First-principles data

the reaction TiCpCl3* + SiI3* → TiCpCl2* + SiClI3* on Si-terminated C54-TiSi2(111) was studied in rev-vdW-DF2 (remark: this method missed its lab check; DFT didn't follow the whole path; further bonds break past the saddle), where its E_act vs. separately adsorbed reactants equals 0.79 eV.
Within HSE06, the tetragonal (P42/nmc) phase of HfO2 doped with Yb on 6.25% of cation sites, with 1.56% of the O sites vacant for charge compensation (zero external stress, random alloy modelled by one Hf30Yb2O63 SQS) (remark: the same calculation in r2SCAN+rVV10 missed its lab check; the tetragonal cell is distorted, and is tetragonal only on average; functionals disagree widely) is found to have an average clamped static dielectric constant of 35.4, a lowest principal static dielectric constant at constant strain of 20.3, a median principal value of the static relative permittivity tensor, constant strain of 37.3 and a maximum principal value of the clamped static dielectric tensor (constant strain) of 48.6.
An O atom (neighbours Zn at 1.93 Å (which has 4 O), In at 2.07 Å (4 O), Zn at 2.14 Å (5 O), In at 2.55 Å (5 O)) in amorphous 2:1:2 indium-gallium-zinc oxide (defect-free melt-quenched model 1, after rearrangement to a lower-energy configuration, 1 eV broadening, energies calibrated against the measured peak of ZnO) was studied in r2SCAN with half a core hole (remark: such values missed their lab check; a learned potential made the glass), where its O K-edge absorption onset at a cross section of 0.25 Mb equals 531.21 eV, its O K-edge absorption centroid position in the 528–548 eV window equals 538.11 eV, its energy of the 1st of 4 peaks in the oxygen K-edge X-ray absorption spectrum equals 533.0 eV, its position of the 2nd of 4 oxygen K-edge absorption peaks equals 535.4 eV, its hν at O K-edge XAS peak 3 of 4 equals 537.2 eV and its X-ray absorption peak energy E_p (O K edge, 4th of 4 peaks) equals 542.8 eV.
Within r2SCAN, an O atom (of a hydroxyl; neighbours Zn at 2.04 Å (which has 4 O), In at 2.17 Å (5 O), In at 2.25 Å (6 O); H at 1.006 Å; 1.01 Å from the defect) at interstitial H (charge -1; as a hydroxyl; nearest metals Zn at 2.7 Å, In at 2.8 Å, In at 2.8 Å, In at 2.8 Å and Zn at 2.9 Å) in amorphous 5:1:3 indium-gallium-zinc oxide (remark: such values missed their lab check; a learned potential made the glass; it may ionize in a larger cell; metals trap two of the electrons, and in HSE06 such forms are almost never as stable as charge +1; includes a lasting rearrangement of the glass) is found to have a ¹⁷O quadrupolar coupling constant C_Q of -4.39 MHz and an electric-field-gradient (EFG) asymmetry η of 0.53.
Ta substituting for one W atom at a depth of 1.5 Å in W(100) was studied in rev-vdW-DF2 (remark: this method missed its lab check on pure metals), where its substitutional energy of Ta at the W site (μ_Ta and μ_W from the pure solids) equals -0.26 eV and its energy change on moving the impurity to this site from an equivalent site 4.6 Å below the surface equals 0.00 eV.
the Langmuir–Hinshelwood step NH3* + O* → NH2* + OH* on the (0001) surface of Ru precovered with 7.9 O per nm² (simulation cell of 1.02 nm² in the surface plane) was studied in optB88-vdW//rev-vdW-DF2 (remark: not checked against measurements), where its reaction energy relative to isolated adsorbed species, without coadsorbate interactions equals 0.71 eV.
Within r2SCAN + T-matrix and Boltzmann transport, Si on the B site (SiB) in zinc-blende boron nitride (+1 charge state, excluding phonon scattering by free carriers) (remark: this method missed its lab check on dopants that give free carriers; the defect's scattering is probably a little low) is found to have a critical defect density n_c for a 10% loss of lattice thermal conductivity (LTC) at 300 K of 1.1e+19 per cm³ and a critical defect density n_c for a 50% loss of lattice thermal conductivity (LTC) at 300 K of 2.1e+20 per cm³.
Within r2SCAN+rVV10, the Ca2ZrO4 member of the Ruddlesden-Popper homologous series (Pbca phase, (001) film at a biaxial misfit strain of 0%) (remark: not checked against measurements) is found to have a theoretical E_gap of 4.47 eV.
vacancy-compensated Ni-doped Pca2₁ Hf0.5Zr0.5O2, Ni on 6.25% of cation sites and vacancies on 3.12% of O sites (at zero stress, single quasirandom Hf15Zr15Ni2O62 supercell without domain walls, tensor axes: 1 long axis, 3 along P (P = 0 in fluorite)) was studied in LDA (remark: not checked against measurements; the gap is narrow, which makes responses unsure), where its piezoelectric modulus e33 equals -0.96 C/m², its piezoelectric modulus e31 equals -0.39 C/m², its piezoelectric modulus e32 equals -1.10 C/m², its piezoelectric modulus e15 equals 0.04 C/m² and its piezoelectric modulus e24 equals 0.75 C/m².
wurtzite SrO (zero applied stress) was studied in PBEsol (remark: not checked against measurements; the wurtzite cell's phonons weren't tested), where its energy relative to the rock-salt phase equals 147.6 meV per formula unit.
Within r2SCAN, Au on Si's site in NiSi (Pnma) (remark: not checked against measurements) is found to have a heat of solution of gold (references: bulk Au and bulk Si) of 1.60 eV.
An In atom (bonded to 6 O; 3.85 Å from the defect) at an O vacancy (charge 0; the missing O was bonded to 1 In, 2 Ga and 1 Zn; nearest metals In at 1.4 Å, Ga at 1.8 Å, Zn at 2.5 Å, Ga at 2.5 Å and Ga at 3.5 Å) in amorphous 1:2:1 indium-gallium-zinc oxide was studied in HSE06 on r2SCAN geometries (remark: such values missed their lab check, which had only other elements; a learned potential made the glass), where its ¹¹⁵In NMR quadrupolar coupling parameter C_Q equals 83 MHz.
Within r2SCAN, C diffusion in bulk bcc Mo (remark: this method missed its lab check) is found to have a substitutional C energy relative to the most stable C site there of 1.39 eV and an energy of the C interstitial relative to the lowest-energy C configuration there of 0.00 eV.
A C atom (bonded to 3 H and N; one of 4 alike) of intact adsorbed SiMe2(NMe2)2 on clean TiN(100) (coverage 0.86 × 10¹⁴ cm⁻²) was studied in RPBE ΔSCF on r2SCAN+rVV10 geometries (remark: its lab check passed, but had no case like this; the hole is probably overscreened in this small cell), where its E_B(C 1s) (E_F = 0, calibrated to one experimental line) equals 287.01 eV.
An In atom (bonded to 5 O; 2.67 Å from the defect) at an O vacancy holding two H (charge +2; as one H on metal and a hydroxyl; the missing O was bonded to 2 In and 1 Ga; nearest metals Ga at 1.8 Å, In at 2.4 Å, Zn at 2.9 Å, In at 3.0 Å and In at 3.7 Å) in amorphous InGaZnO4 quenched at 270 K/ps was studied in HSE06 on r2SCAN geometries (remark: such values missed their lab check, which had only other elements; a learned potential made the glass; the sign means little, as η is near 1), where its ¹¹⁵In NMR quadrupolar coupling parameter C_Q equals 173 MHz.
interfacial P in the Rh(111)/SiO2(0001) coincidence interface (crystalline SiO2, α-quartz structure, O-terminated) (one solute per 0.81 nm² of interface, lattice-matched at 13:4 surface cells with a 13.9° twist, mismatch strain of -1.5% and -1.5% taken up by SiO2) was studied in r2SCAN (remark: this method missed its lab check; an idealized interface, with no sites tried inside the SiO2; a lower, rearranged form isn't counted; the host has moments that may be an artifact; the fracture surfaces are metastable; the bare oxygen-rich face may have a lower form), where its Δ(2γ_int) per solute atom in the Rice-Wang model, solute on the Rh fracture surface (negative = embrittling) equals -0.93 eV and its change in work of separation per unit area (solute on the Rh fracture surface) equals -0.18 J/m2.
the reaction cyclo[CH2CH2CH2CH2CH2]* → cyclo[CH2CH2CH2CH2CH]* + H* on Rh(111) was studied in RPBE//rev-vdW-DF2, where its saddle-point energy with respect to the gaseous reactant equals 1.11 eV.
Within PBE0-D3(BJ)/SMD//B3LYP-D4, the aqueous HCl + Mo(O)2(OH)(OMo(O)2(OH)) reaction that gives Mo(O)2Cl(OH) + Mo(O)2(OH)2 (undissociated species, c = 1 mol/L, pure H2O as implicit solvent only) (remark: checked against only a few measurements) is found to have a reaction Gibbs energy Δ_rG at 25 °C of -12.9 kJ/mol.
V_O + 2 H near the a-Al2O3/a-InGaZn4O7 interface (d_int = 0.1 Å (in a-Al2O3, from interface #1)) was studied in HSE06 (remark: one site in one model; a nearby site is lower; a lower state of another sort isn't counted; a lower structure may be missing; the passivant doesn't stay bonded at the defect; not checked against measurements), where its reaction energy of passivation with H2 as the atomic reservoir, E_F at midgap of amorphous InGaZn4O7 (negative if exothermic) equals -1.82 eV.
An In atom (bonded to 6 O at 2.08 to 2.32 Å) in a-InZnO (In:Zn = 5:1) (quenched structure 2, no defects) was studied in HSE06 on r2SCAN geometries (remark: such values missed their lab check, which had only other elements; a learned potential made the glass), where its ¹¹⁵In NMR quadrupolar coupling parameter C_Q equals -221 MHz.
As on O's site in alpha-TeO2 (P41212) was studied in r2SCAN, where its Bader charge on As for defect charge state q = +3 equals 1.19 e, its Bader charge on As for defect charge state q = +1 equals 0.43 e and its Bader charge on As for defect charge state q = -1 equals -0.36 e.
Within r2SCAN+rVV10, perovskite-type LaAlO3 ((110) layer biaxially strained by 0%, R-3c space group) (remark: not checked against measurements; its symmetry isn't settled) is found to have an O-projected weight of the valence band edge of 0.96, a La-projected weight of the conduction band edge of 0.88 and an O-projected weight of the conduction band edge of 0.12.
The reaction HF(g) → HF(surface, split or whole) on amorphous SiO2 with free OH (rearranged, 0.7 HF adsorbed per nm²) (lateral cell area of 1.45 nm²) was studied in RPBE//r2SCAN+rVV10 (remark: not checked against measurements; a rebuilt layer, which a real surface needn't reach; its edge-sharing tetrahedra may be unusually reactive; one patch of a glass that a learned potential made), where its average reaction energy from zero to this coverage equals -1.65 eV.
A substrate-free layer, 0.41 nm thick, parallel to the (110) plane of iridium (No. 225) (thickness 3 ML, temperature 300 K, current direction [001]) was studied in r2SCAN (remark: not checked against measurements), where its ballistic electrical conductance per unit width with a rigid -0.2 eV shift of the Fermi level equals 5.74 G₀/nm, its ballistic electrical conductance per unit width with a rigid -0.1 eV shift of the Fermi level equals 5.35 G₀/nm, its ballistic electrical conductance per unit width with a rigid +0.1 eV shift of the Fermi level equals 10.7 G₀/nm and its ballistic electrical conductance per unit width with a rigid +0.2 eV shift of the Fermi level equals 10.2 G₀/nm.
The 30° partial dislocation of Shockley type in zinc(II) sulfide (No. 216) (Burgers vector 1/6⟨112⟩, line along ⟨110⟩, glide plane (111), core structure: glide set, unreconstructed, dipole array with cores 18 Å apart) was studied in HSE06 on r2SCAN geometries (remark: this method missed its lab check), where its energy of the highest occupied state above the bulk valence band maximum, taken over both cores, for a bulk band gap of 3.38 eV equals 1.05 eV and its lowest unoccupied level relative to the bulk VBM (over both cores, bulk band gap 3.38 eV) equals 3.14 eV.
gaseous Nb(OH) (name: hydroxoniobium) was studied in ωB97M-V//ωB97X-D3(BJ), where its ground-state 2S + 1 value equals 5.
Hf0.5Zr0.5O2 in the monoclinic P21/c phase with cation-site fractions of 6.25% Al and 3.12% Si and a compensating O-site vacancy fraction of 1.56% (zero external stress, random alloy modelled by one Zr15Hf14Al2SiO63 SQS) was studied in LDA (remark: not checked against measurements), where its shortest pseudocubic lattice parameter equals 5.060 Å, its intermediate pseudocubic lattice constant equals 5.104 Å and its largest pseudocubic lattice parameter equals 5.242 Å.
Within PBE0-D3(BJ)/SMD//B3LYP-D4 with no outer waters, the aqueous conversion of [In(C3H4N2)(OH)(H2O)4]²⁺ (octahedral, singlet, ligand bound by 1 ring N, protonated at ring N) to [In(C3H4N2)(OH)(H2O)5]²⁺ (pentagonal bipyramidal, singlet, ligand bound by 1 ring N, protonated at ring N) (balanced by liquid water; ligand, in any protonation state: pyrazole) (remark: not checked against measurements) is found to have a ΔG°(25 °C) of 21.6 kJ/mol.
the hcp Ru(0001) / about 5 Å of melt-quenched TiN / hcp Ru(0001) junction (averaged over 3 small configurations, listed bottom upward, close-packed rows parallel) was studied in r2SCAN + Landauer transport (remark: this method missed its lab check on sharp joins of pure metals; a learned potential made the glass; the film has reacted with the leads), where its RA equals 2.42 fΩ m².
Within PBEsol + defect scattering theory, an interstitial H atom (H(i)) in tungsten disilicide (No. 139) (remark: not checked against measurements; only the initial slope, as a whole at.% may add far less; may not be converged with the cell's size) is found to have an isotropic average of the dilute-limit defect resistivity per at.% of 5.53 μΩ cm per at.%.
The reaction O-H* + MoO2Cl2 → O-MoO2Cl* + HCl at a full inhibitor layer of butyl(dimethylamino)dimethylsilane (bound by SiMe2(nBu)(NMe2) + H* → SiC6H15* + C2H7N; 2.7 per nm²) on amorphous Al2O3 with 7.2 OH per nm² (1.11 nm² cell) was studied in HSE06-D3(BJ)//r2SCAN+rVV10 (remark: not checked against measurements; one patch of a glass that a learned potential made; the slab has a lower form), where its TS energy relative to separated reactants equals 1.23 eV, its E_TS − E_IS, with the adsorbed state as initial state (IS) equals 1.78 eV, its ΔE, separated reactants → adsorbed products equals 0.93 eV and its overall reaction energy, separated reactants to separated products equals 0.52 eV.
an isolated slab with 7 metal-atom layers built from bulk ferroelectric Pca21 ZrO2 in the (001) orientation (without surface passivation, polar axis along [001], surfaces designated by the film's polarization as cut) was studied in HSE06 on r2SCAN+rVV10 geometries (remark: not checked against measurements; the film left that phase as it relaxed, and what it became depends on the search), where its slab energy in excess of the bulk crystal divided by the total area of both surfaces equals 1.331 J/m2, its total energy relative to the bulk m-phase (P21/c) equals 379.4 meV per cation and its E_vac(P+ face) − E_vac(P− face) equals 0.06 eV.